Simulation summary

CsNaLaRuO6 (space group F-43m, No. 216); SevenNet-l3i5 (machine-learned potential); mixing energy relative to Cs2LaRuO6 and Na2LaRuO6 in the Fm-3m structure: 5.966 meV per atom